hexagonal AlPd₂Zr (No. 194) by DFT (PBEsol) → mean density of states in a window of roughly ±0.2 eV centred on EF 0.643 states/eV per atom
Ta2Nb2Ni5 (Immm), on the lattice of Ta2Nb2Ir5 by r2SCAN meta-GGA → mean density of states in a window of roughly ±0.2 eV centred on EF 1.084 states/eV per atom, shear modulus (VRH average) 34.65 GPa, aggregate Young's modulus Y (VRH) 92.11 GPa, Poisson's ratio (Voigt–Reuss–Hill average) 0.329, polycrystalline longitudinal elastic wave velocity vl 3.724 km s⁻¹, polycrystalline transverse sound velocity 1.880 km s⁻¹
A15 IrTi₃ (No. 223), uniaxially strained by +2.25% along [110] by r2SCAN meta-GGA (remark: doubtful: the cells may differ in a second way, such as a distortion that only some of them made, so their differences needn't come from the stated change) → mean density of states in a window of roughly ±0.2 eV centred on EF 1.110 states/eV per atom
cubic AlPt₇ (No. 225), +3% strain along the [111] axis, no transverse cell relaxation by r2SCAN meta-GGA (remark: doubtful: the average over energy may be far from the value at the Fermi level itself, and can even change the other way) → mean density of states in a window of roughly ±0.2 eV centred on EF 1.049 states/eV per atom
tetragonal Al₄NiRh₃ (No. 123) by DFT (PBEsol) → mean density of states in a window of roughly ±0.2 eV centred on EF 0.399 states/eV per atom, shear modulus (VRH average) 89.55 GPa, aggregate Young's modulus Y (VRH) 234.1 GPa, single-crystal elastic constant C11 299.0 GPa, single-crystal elastic constant C12 136.5 GPa, single-crystal elastic constant C13 172.3 GPa
orthorhombic Al₆CuNiIr₂ (No. 38), pressurized to 5 GPa by DFT (PBEsol) → mean density of states in a window of roughly ±0.2 eV centred on EF 0.328 states/eV per atom
tetragonal Nb₄TiC₄ (No. 87), uniaxially strained by -1% along [110] by HSE03 → mean density of states in a window of roughly ±0.2 eV centred on EF 0.372 states/eV per atom
rhombohedral FePdO₂ (No. 166), lattice fixed to that of PdCoO₂ by r2SCAN meta-GGA → mean density of states in a window of roughly ±0.2 eV centred on EF 0.781 states/eV per atom, average vF 2.449 10⁵ m/s, spin polarization ratio near the Fermi energy -7.61 %, maximum spin magnetic moment on a single atom 2.577 Bohr magnetons
cubic AlAu₂Mg (No. 225) by revTPSS → mean density of states in a window of roughly ±0.2 eV centred on EF 0.256 states/eV per atom, average vF 13.38 10⁵ m/s
cubic Pd₂MnSb (No. 225), lattice fixed to that of MnNi₂Sb by WC → mean density of states in a window of roughly ±0.2 eV centred on EF 0.402 states/eV per atom, average vF 5.941 10⁵ m/s, spin polarization ratio near the Fermi energy -14.84 %, maximum spin magnetic moment on a single atom 3.504 Bohr magnetons
tetragonal Al₂MoTi₃ (No. 123), pressurized to 8 GPa by r2SCAN meta-GGA → mean density of states in a window of roughly ±0.2 eV centred on EF 0.602 states/eV per atom
cubic TaZrK₂N₆ (No. 225) by HSE06 hybrid DFT → mean density of states in a window of roughly ±0.2 eV centred on EF 1.015 states/eV per atom, single-crystal elastic constant C11 299.4 GPa, single-crystal elastic constant C12 51.86 GPa, single-crystal elastic constant C44 -135.1 GPa
tetragonal Ni₅Fe₃Mn₂ (No. 123) by vdW-DF-cx → mean density of states in a window of roughly ±0.2 eV centred on EF 1.082 states/eV per atom, spin polarization ratio near the Fermi energy 26.71 %, maximum spin magnetic moment on a single atom 2.537 Bohr magnetons
tetragonal AlFe₄ (No. 87) by DFT (PBEsol) (remark: doubtful) → mean density of states in a window of roughly ±0.2 eV centred on EF 0.880 states/eV per atom
ZrNiSi3 (Cmmm) by TASK → mean density of states in a window of roughly ±0.2 eV centred on EF 0.173 states/eV per atom
monoclinic Ag₄Au₂PtNi (No. 6), (001) biaxial strain, ε = -3% by DFT (PBEsol) → mean density of states in a window of roughly ±0.2 eV centred on EF 0.446 states/eV per atom, total energy per atom referenced to zero strain 28.23 meV/atom, ⟨σ∥⟩ (tension positive) -10.30 GPa